Within harmonic transition-state theory on RPBE//rev-vdW-DF2, bromine loss from adsorbed SiH$_3$Br (SiH$_3$Br* → SiH$_3$* + Br*) on the Si/Ti-terminated C54-TiSi$_2$(131) slab with bulk axes a < b < c (remark: the saddle has no imaginary mode on a rigid slab; it probably has a faster way to split; the saddle is mainly another motion than the bond's breaking) is found to have a log10 of the forward rate coefficient in s⁻¹ at 200 °C of 7.6, a log10 of the forward rate coefficient in s⁻¹ at 300 °C of 8.5, a log10 of the forward rate coefficient in s⁻¹ at 400 °C of 9.1, a log10 of the reverse rate coefficient in s⁻¹ per surface site at 300 °C, for unit coverages of the reacting species of -1.8 and a log10 γ at 300 °C, γ = reaction probability per gas-surface collision of -1.5. an N dangling bond (backed by two Si and one Ga) with O in place of the N near the interface of Si3N4 on the polar faces of Al0.25Ga0.75N (1.4 Å into the amorphous Si3N4 from interface 1, the metal face, (0001), of Al0.25Ga0.75N against Si3N4) was studied in HSE (remark: one site in one model; a metastable level; the defect moves or rebonds away from this site; the carrier is trapped on other atoms nearby; this method missed its lab check), where its +1/0 trap level above the Al$_{0.25}$Ga$_{0.75}$N valence band edge equals 1.03 eV. Within r²SCAN-D4//ωB97X-D3(BJ), the reactant complex of the gas-phase ligand exchange Hf(C2H5)2F2 + Zn(C2H5)2 → Hf(C2H5)3F + Zn(C2H5)F (singlet) (remark: not checked against measurements) is found to have a H$_{rel}$ (298 K, separated reactants as zero) of -27.5 kJ/mol. Within r²SCAN, Mo diffusing interstitially in wurtzite BeO (path: the lowest for long-range travel within one plane, charge +2) (remark: the supercell may bias an open shell's anisotropy; not checked against measurements) is found to have a strain derivative of the migration barrier for biaxial strain in the (001) plane (tensile positive) of -73 meV/%, a (∂E$_m$/∂ε)_min over orientations, uniaxial stress along [100], tension positive of -80 meV/% and a maximum strain derivative of the migration barrier over orientations, uniaxial stress along [100] (tensile strain positive) of 39 meV/%. The reaction Se-Se + H2 → Se-H + H-Se of one molecule with one Se-Se bond in a-GeSe$_2$ (at one 2.34 Å bond picked as typical, with the attacked Se bonded to 1 Se and 1 Ge, and the leaving Se to 1 Se and 1 Ge at an angle of 102° to the bond) was studied in r²SCAN+rVV10 (remark: a learned potential made the glass), where its computed E$_g$(Γ) before the molecule arrives equals 1.01 eV, its computed reactant-state energy gap of the cell at the Gamma point (molecule alongside) equals 1.00 eV, its computed zone-center band gap of the transition-state supercell equals 0.71 eV and its computed E$_g$ (supercell, Γ, product state) equals 0.94 eV. Within r²SCAN+rVV10, a C atom (in C11H24HfN3; bonded to 3 H and N; C-N 1.46 Å; one of 4 alike) of reacted HfCp(NMe2)3 (turned into C11H24HfN3 (with H from the slab, on Hf and O)) on hydroxylated monoclinic HfO2(001), with 7.6 bridging OH per nm² (coverage 0.95 per nm²) (remark: other products may be lower) is found to have a minimum C–H bond length of 1.09 Å, a largest bond length d(C–H) of 1.10 Å and a z − z(top heavy atom of the adsorbate-free surface) of 2.2 Å. A Ni-for-Ti substitution (NiTi) in rutile TiO$_2$ (#136) (charge +2, spin 1, about Cs symmetry, nucleus: O with 1 Ni at 1.87 Å and 2 Ti at 1.92 to 2.09 Å, 2.62 Å from the atom with the most spin) was studied in HSE (remark: a lower, rearranged state exists; the ground state is unsure), where its N$_p$↑ − N$_p$↓ in the atom's PAW sphere equals 0.040 electrons. Na on Zr's site in ZrO2 (Pca21) was studied in DD-RSH-CAM, where its upper limit of the stable charge-state range equals 1 e and its lowest stable defect charge state equals -3 e. Within PBEsol on HSE06 geometries, Zn on Ga's site next to Zr on Ga's site in β-Ga2O3 (C2/m) (charge +1, spin 1/2, on the Ga site with 4 O at a mean 1.84 Å and the Ga site with 6 O at a mean 2.00 Å, about C1 symmetry, nucleus: Ga with 4 O at 1.81 to 1.90 Å, 1.9 Å from the atom with the most spin) is found to have a ⁶⁹Ga quadrupole coupling constant of 24.2 MHz and a Voronoi spin population of the atom of -0.003 electrons. Within HISS, interstitial F near the interface of amorphous Al2O3 on amorphous InGaZn4O7 (3.7 Å into the amorphous Al2O3 from interface 1, bonded to 1 Al at charge +1, bonded to 2 Al at charge -1) (remark: one site in one model; includes a wider rearrangement of the stack; involves a charge at which the stack's own anions bond to each other; the defect moves or rebonds away from this site; its depth differs with its charge; the same calculation in HSE06 missed its lab check) is found to have a thermodynamic transition level ε(+1/-1) relative to the valence band maximum of amorphous InGaZn$_4$O$_7$ of 1.44 eV. An O atom (bonded to 2 In and 1 Zn; 2.90 Å from the defect) at an O vacancy holding one H (charge -1; as H on metal; the missing O was bonded to 4 In; nearest metals In at 1.7 Å, In at 1.8 Å, In at 2.2 Å, In at 2.4 Å and Zn at 3.2 Å) in amorphous InGaZnO_x (In/Ga/Zn molar ratio 5/1/3) was studied in r²SCAN (remark: not checked against measurements; a learned potential made the glass; it may ionize in a larger cell; metals trap two of the electrons, and in HSE06 such forms are almost never as stable as charge +1; without the cell's charged background, about 0.2 eV higher per unit of positive charge; with the core hole its sign may differ), where its O 1s binding energy shift without final-state effects, relative to the O average in the defect-free film equals -0.14 eV and its change in the atom's initial-state O 1s binding energy on introducing the defect equals -0.06 eV. Within r²SCAN with HSE06 band edges, an interstitial Cu atom (Cu$_\text{i}$) in ordered In$_{0.25}$Al$_{0.75}$As (#215) (an ordered alloy) (remark: a lower state may be missing) is found to have an upper limit of the stable charge-state range of 1 e and a lowest stable defect charge state of -1 e. Within BEEF-vdW on rev-vdW-DF2 geometries, an ordered monolayer of the silanetriol C11H26O4Si (O-H* + R-Si(OH)3 → O-Si(OH)2R* + H2O, R = 11-hydroxyundecyl) on 4H-SiC(0001), with one OH on each top Si atom (3.49 molecules per nm², 2 per cell) (remark: not checked against measurements; on the hexagonally stacked one of this polytype's two terraces; the silanes aren't cross-linked) is found to have a reaction energy per molecule relative to the uncoated surface and gas-phase molecules (negative = favorable) of -0.76 eV. SiH$_3$N(CH$_3$)$_2$ on the Ni-terminated (100) surface of δ-Ni$_2$Si (axes b < a < c) bearing 5.7 CO species per nm² (1.05 nm² cell) was studied in r²SCAN+rVV10//rev-vdW-DF2 (remark: the same calculation in rev-vdW-DF2 missed its lab check on clean surfaces; the layer rearranges into a higher form than its reference, and a lower one may exist; an adsorbed state may be short-lived; it may split as it lands), where its adsorption energy E$_{ads}$ (negative = bound) equals -1.86 eV and its adsorption energy relative to that on the clean surface (positive = destabilized) equals 0.69 eV. gaseous MgCp(OSiMe3) (name: (cyclopentadienyl)(trimethylsiloxo)magnesium) was studied in binary-encounter-Bethe (BEB) theory on G0W0 levels//ωB97X-D3(BJ) (remark: not checked against measurements), where its electron energy at which the ionization cross section peaks equals 70 eV. an added Co atom in borophosphosilicate glass, 3 B + 2 P per 14 Si (Fermi level at mid-gap) was studied in PBEsol on r²SCAN geometries (remark: not checked against measurements; the glass is a bond-switching model), where its most stable charge state equals 1 e.